a-SiO2 (4.1 Si-CH3/nm²), C atom (in a molecule with no bond to the surface; bonded to H, 2 C and Hf; one of 8 alike) of intact adsorbed Hf(MeCp)2Me(OMe), adsorption density 0.69 nm⁻² by r2SCAN+rVV10 (remark: one small patch, and a learned potential made the glass) => C-H bond distance 1.08 Å, r(C-C) 1.42 Å, C-Hf bond distance 2.49 Å, height z (z = 0 at the top heavy atom of the adsorbate-free surface) 0.5 Å